We ran r2SCAN on Na₅CaH₇ [Cmcm, orthorhombic] and found that its hole mass (along a) is 2.6 m_e, its hole mass (along b) is 2.8 m_e and its hole mass (along c) is 5.2 m_e.
We ran r²SCAN+rVV10 on TlPb₂LaS₄ [P2/m, monoclinic] and found that its hole mass (along b) is 0.19 m_e, its hole mass (at 7° from [101]) is 0.27 m_e and its hole mass (at 7° from [10−1]) is 0.37 m_e.
When Th₂N₂Se [P3̄m1, trigonal] is calculated with r2SCAN, the hole mass (in the ab plane) is 0.68 m_e.
We ran r²SCAN+rVV10 on HfSnTe₃ [Pnma, orthorhombic] and found that its hole mass (along b) is 0.62 m_e, its hole mass (along a) is 0.84 m_e and its hole mass (along c) is 4.0 m_e.
When CeCrZrO₆ [P4₂nm, tetragonal] is calculated with r²SCAN+U, the hole mass (in the ab plane) is 3.7 m_e and the hole mass (along c) is 38 m_e.
We ran r2SCAN on LaMgCuP₂ [P3m1, trigonal] and found that its hole mass (in the ab plane) is 0.44 m_e and its hole mass (along c) is 0.90 m_e.
When Rb₂CaH₂Cl₂ [I4/mmm, tetragonal] is calculated with r²SCAN+rVV10, the hole mass (in the ab plane) is 5.9 m_e and the hole mass (along c) is 16 m_e.
We ran r2SCAN on Ca₃Mg₂Cu₂P₄ [P3̄m1, trigonal] and found that its hole mass (in the ab plane) is 0.21 m_e and its hole mass (along c) is 26 m_e.
When Na₄Sc₃AlS₈ [R3̄m, rhombohedral] is calculated with r2SCAN, the hole mass (in the ab plane) is 0.54 m_e and the hole mass (along c) is 7.0 m_e.
We ran r²SCAN+U on CrV₅(PO₄)₆ [P1, triclinic] and found that its hole mass (at 14° from [01−1]) is 16 m_e.
When Cs₂Rb₄Zn₂O₅ [C2/m, monoclinic] is calculated with r2SCAN, the hole mass (along [101]) is 12 m_e, the hole mass (along b) is 14 m_e and the hole mass (at 2° from [10−1]) is 41 m_e.
When KLiZnH₄ [P6₃, hexagonal] is calculated with r2SCAN, the hole mass (in the ab plane) is 3.9 m_e and the hole mass (along c) is 1.5 m_e.
When BaSrS2 [P4/mmm] is calculated with r²SCAN+rVV10, the hole mass (in the ab plane) is 0.75 m_e and the hole mass (along c) is 1.1 m_e.
We ran r²SCAN+rVV10 on (H₃O)BF₄ [P1̄, triclinic] and found that its hole mass (at 10° from the normal to the bc plane) is 7.7 m_e and its hole mass (at 10° from [01−1]) is 16 m_e.
When TlPb8O4Br9 [P4/n] is calculated with r²SCAN+rVV10, the hole mass (in the ab plane) is 4.2 m_e and the hole mass (along c) is 2.8 m_e.
When SrAl₂Se₂S₂ [Cccm, orthorhombic] is calculated with r²SCAN+rVV10, the hole mass (along c) is 0.39 m_e, the hole mass (along a) is 1.5 m_e and the hole mass (along b) is 4.7 m_e.
When Na₆Mn₃Br₁₄ [P3, trigonal] is calculated with r²SCAN+U+rVV10, the hole mass (in the ab plane) is 16 m_e and the hole mass (along c) is 3.5 m_e.
We ran r²SCAN+U on 4H-BaMnO3 [P63/mmc] and found that its hole mass (in the ab plane) is 2.8 m_e and its hole mass (along c) is 3.2 m_e.
We ran r²SCAN+rVV10 on C₁₅H₁₄F₂O₃S [P1̄, triclinic] and found that its hole mass (along a) is 7.1 m_e.
We ran r²SCAN+rVV10 on K₄SrCl₆ [R3̄c, rhombohedral] and found that its hole mass (in the ab plane) is 8.8 m_e and its hole mass (along c) is 37 m_e.
We ran r2SCAN on LaHoPdSe₃ [P2₁/m, monoclinic] and found that its hole mass (along b) is 0.38 m_e, its hole mass (at 3° from a) is 1.1 m_e and its hole mass (at 3° from the normal to the ab plane) is 3.2 m_e.
We ran r2SCAN on Gd₂W₂O₉ [Cmcm, orthorhombic] and found that its hole mass (along c) is 28 m_e, its hole mass (along a) is 33 m_e and its hole mass (along b) is 40 m_e.
We ran r2SCAN on SrY₂IrO₆ [P2₁/c, monoclinic] and found that its hole mass (at 20° from the normal to the bc plane) is 6.5 m_e, its hole mass (along b) is 12 m_e and its hole mass (at 20° from c) is 18 m_e.
When Rb₂NpS₃ [C2/m, monoclinic] is calculated with r²SCAN+rVV10, the hole mass (at 5° from the normal to the bc plane) is 5.4 m_e and the hole mass (at 5° from c) is 22 m_e.